Simulation summary

We ran DFT-r2SCAN on Mg5SeS4 in I4/mmm (at 300 K) and found that its lattice thermal conductivity is 7.5 W/(m K), its isotopically pure lattice thermal conductivity is 7.7 W/(m K), its lattice thermal conductivity in 100 nm grains is 4.5 W/(m K), its lattice thermal diffusivity is 3.6 mm²/s, its isochoric heat capacity is 2.07 MJ/(m³ K) and its heat capacity weighted anharmonic linewidth percent of frequency is 2.1. When ordered Hf0.75Zr0.25S2 in No. 166 (temperature: 300 K) is calculated with r2SCAN+rVV10, the lattice thermal conductivity is 8.5 W/(m K), the isotopically pure lattice thermal conductivity is 8.5 W/(m K), the lattice thermal conductivity in 100 nm grains is 4.2 W/(m K), the lattice thermal diffusivity is 5.2 mm²/s, the isochoric heat capacity is 1.62 MJ/(m³ K) and the heat capacity weighted anharmonic linewidth percent of frequency is 3.8. We ran r2SCAN+rVV10 on BaErCuSe3 in No. 63 (temperature: 300 K) and found that its lattice thermal conductivity (a) is 3.6 W/(m K), its lattice thermal conductivity (b) is 1.6 W/(m K) and its lattice thermal conductivity (c) is 1.9 W/(m K). When baddeleyite-type niobium oxynitride in No. 14 (temperature: 600 K) is calculated with DFT-r2SCAN, the lattice thermal conductivity is 9.2 W/(m K), the isotopically pure lattice thermal conductivity is 9.2 W/(m K), the lattice thermal conductivity in 100 nm grains is 7.0 W/(m K), the lattice thermal diffusivity is 2.6 mm²/s, the isochoric heat capacity is 3.50 MJ/(m³ K) and the heat capacity weighted anharmonic linewidth percent of frequency is 2.4.